HSE06 gives missing O atom with N added, near the boundary of amorphous SiO₂ on amorphous InGaZnO₄ (model 2) (2.3 Å from interface 1 on the amorphous InGaZnO₄ side) (remark: one site in one model; the glass itself may hold the carrier; includes a wider rearrangement of the stack; this method missed its lab check) a transition level above valence band of amorphous InGaZnO4 (+1/-1) of 2.08 eV.
HISS predicts that near-interfacial V_O defect containing 2 added Cl atoms, a-Al₂O₃ on a-InGaZnO₄ (0.2 Å from interface 1 on the amorphous InGaZnO₄ side) (remark: one site in one model; the same calculation in HSE06 missed its lab check) has a transition level above valence band of amorphous InGaZnO4 (+2/0) of 2.10 eV.